[GGA-PBE] TiNbCo₄ (F4̄3m, no. 216), V_Nb× defect, 24-atom cell: D(E) averaged from about 0.4 eV below to about 0.4 eV above EF = 1.445 states/eV per atom, spin polarization near EF = -23.29 %, highest spin magnetic moment among all atomic sites = 0.813 μ_B
[r²SCAN] Cr2GaC MAX phase (P63/mmc), N substituting for C, 12.5% N: D(E) averaged from about 0.4 eV below to about 0.4 eV above EF = 0.870 states/eV per atom
[GGA-PBE] CoNi₃O₄ (Cmmm, no. 65), Fe_Co defect, 1 in 4: D(E) averaged from about 0.4 eV below to about 0.4 eV above EF = 0.757 states/eV per atom, spin polarization near EF = -53.51 %, total spin moment per cell = 36.09 μ_B, highest spin magnetic moment among all atomic sites = 3.663 μ_B
[GGA-PBEsol] Ru₂Rh₃Co₃ (P3m1, no. 156): D(E) averaged from about 0.4 eV below to about 0.4 eV above EF = 1.257 states/eV per atom, spin polarization near EF = -17.76 %, highest spin magnetic moment among all atomic sites = 1.806 μ_B